Calculated properties

Compound  Space group  System  Functional  Remark  Result
Mg2AlNbO6  Fm-3m  -  HLE17  -  computed band gap 2.68 eV
RbCd$_{3}$ZnPAs$_{2}$  Pmm2  -  r2SCANh  -  average volume per atom 25.4 Å^3/atom
Sc$_{2}$AlN$_{3}$  Immm  [010] axis strained uniaxially by +2.4%  DD-RSH-CAM  -  computed band gap 1.82 eV
Zr$_{2}$TiFe$_{3}$  R$\bar{3}$m  -  r2SCAN  doubtful; without LO-TO splitting  highest phonon wavenumber at q = 0 (without LO–TO splitting) 323 cm⁻¹
Ti2GaS  R3m  -  HSE06  -  ΔH$_{f}$ -0.89 eV atom⁻¹
Al$_{7}$P$_{2}$As$_{2}$Sb$_{3}$  R3m  -  PBEsol  -  ΔH$_{f}$ -0.28 eV atom⁻¹
BeHgZn3S5  R3m  -  PBEsol  doubtful  average ε$_{∞}$ 6.663; static refractive index n(0) averaged over directions 2.581
lanthanum yttrium oxide (LaYO$_{3}$)  Imma  -  r2SCAN  without LO-TO splitting  highest phonon wavenumber at q = 0 (without LO–TO splitting) 638 cm⁻¹